Simulation summary

compound & symmetry & case & method & result \\
\hline
KB3S5 & P1 & - & BEEF-vdW & V/N 22 Å^3/atom \\
FrCsAt2 & P4/mmm & (001)-plane biaxial strain: +1.6% & r²SCAN & unit-cell parameter a 6.839 Å; cell parameter along the c axis 4.721 Å; theoretical density 5.835 g/cm3; mean nearest-neighbour (NN) spacing 4.155 Å; shortest At nearest-neighbour distance 4.155 Å; longest center-to-vertex distance in the At coordination polyhedron 4.155 Å \\